We ran HSE06 hybrid DFT on Al5AgSe8 (space group F-43m) and found that its theoretical Eg is 1.40 eV.

We ran DD-RSH-CAM on Pb6S3SeTe2 (space group C2/m) (applied [010]–[100] shear of +5.4%) and found that its theoretical Eg is 0.52 eV.

When Mn2YBiO6 (space group R3) (on the lattice of Mg2YBiO6) is calculated with GGA-PBEsol, the theoretical Eg is 0.00 eV.

When NbSi3CGe3 (space group Pmm2) is calculated with HLE17, the theoretical Eg is 0.00 eV.

We ran GGA-PBEsol on BaIr2Sb2 (space group I4/mmm) and found that its theoretical Eg is 0.00 eV.

We ran TASK on PbCd2SeTe2 (space group Cm) (-0.75% [010] uniaxial strain) and found that its theoretical Eg is 2.35 eV.

We ran r2SCAN+rVV10 on TaMn3S8 (space group R-3m) and found that its theoretical Eg is 0.00 eV.

When TaMoCoPt (space group P-1) is calculated with HSE06 hybrid DFT, the theoretical Eg is 0.00 eV.